Simulation summary

r²SCAN gives the (11-24) Ba2Pb surface (P6_3/mmc) a valence band maximum below the vacuum level of 2.55 eV.

r2SCAN+rVV10 predicts that a (0001)-oriented surface of aleksite (Bi2PbS2Te2) (R-3m) has a valence band maximum below the vacuum level of 5.68 eV.

r²SCAN predicts that the (11-20) surface of InAlS3 (P61) has a valence band maximum below the vacuum level of 6.45 eV.

r2SCAN+rVV10 predicts that the (31-2) AsCa2NaS4Y2 surface (C2/m) has a valence band maximum below the vacuum level of 4.20 eV.

r²SCAN predicts that the (101) AlBa2O5Y surface (P2_1/m) has a valence band maximum below the vacuum level of 3.42 eV.

r2SCAN+rVV10 gives the (0001) surface of β-As2Te3 (R-3m) a valence band maximum below the vacuum level of 4.98 eV.

r²SCAN gives the (100) Cs6Ge6Tl6Zn surface (Pa-3) a valence band maximum below the vacuum level of 2.22 eV.

r²SCAN gives the (010) surface of Zn5Ga12O2N14 (Pnnm) a valence band maximum below the vacuum level of 4.48 eV.